First-principles data

Crystal; Case; Functional; Remark; Result
amorphous ZrSiO4; reaction Zr-O + H2O → Zr-OH + H-O of one molecule with one Zr-O bond, at one 1.99 Å bond picked as typical, with the attacked Zr bonded to 8 O, and the leaving O to 1 Si and 1 Zr at an angle of 160° to the bond; r2SCAN+rVV10; "a learned potential made the glass; the attacked bond doesn't fully break"; calculated gap of the cell at Γ (in the product) 4.04 eV
Ge in place of one Si atom 3.1 Å below the Si-terminated C54-TiSi2(111) surface; axes a < b < c; BEEF-vdW on rescaled rev-vdW-DF2 geometries; "the same calculation in rev-vdW-DF2 missed its lab check on pure metals; the clean surface is partly reconstructed"; "substitution energy (Ge taken from solid Ge, Si returned to solid Si) 0.40 eV; segregation energy (from the like site 4.4 Å deep, negative if this site is favored) -0.01 eV"
amorphous 3:2:1 indium-gallium-zinc oxide; O atom (bonded to 2 Ga and 1 Zn at 1.85 to 1.97 Å), non-defective cell, melt-quench realization 1; HSE06 on r2SCAN geometries; "such values missed their lab check; a learned potential made the glass"; quadrupole coupling C_Q of ¹⁷O 3.85 MHz
CH₂CH adsorbed on the Al-terminated (110) surface of γ-TiAl; -; r2SCAN+rVV10//rev-vdW-DF2; "the same calculation in rev-vdW-DF2 missed its lab check; the slab's lower magnetic state isn't used"; formation energy (against CH4(g) and H2(g)) 2.11 eV